First-principles data

| Crystal | System | Method | Remark | Result |
|---|---|---|---|---|
| otherwise H-covered Si(110) | reaction B2H6(g) → BH3* + BH3(g) (dissociative adsorption) at two bonded surface atoms (bare Ge and bare Ge), 1.25 nm² cell | r²SCAN+rVV10 | - | length of the new B-Ge bond in the product 2.11 Å |
| clean Ge(111)-2×2 with adatoms | reaction BH3(g) → BH2* + H* (dissociative adsorption; BH2 goes to the Ge rest atom and H to the Ge adatom) at an adatom and the nearest rest atom (bare Ge and bare Ge), 1.66 nm² cell | r²SCAN+rVV10 | other bonds change too | length of the new B-Ge bond in the product 2.01 Å; length of the new H-Ge bond in the product 1.55 Å |